First-principles data

* Ti₂InC (titanium indium carbide) (P6₃/mmc), at 12 GPa: DFT-PBEsol lowest zone-center optical phonon frequency (negative if imaginary) 77.37 cm-1
* Al₂AsSb (P4̄m2): DFT-PBEsol lowest zone-center optical phonon frequency (negative if imaginary) 73.59 cm-1
* WZ GaAs, (0001) in-plane biaxial strain of +3%, no out-of-plane cell relaxation: MACE-MPA-0 (machine-learned potential) lowest zone-center optical phonon frequency (negative if imaginary) 58.46 cm-1
* Si (Ia-3), +3% biaxial strain in the (001) plane, other dimensions held: DFT-PBE lowest zone-center optical phonon frequency (negative if imaginary) 158.2 cm-1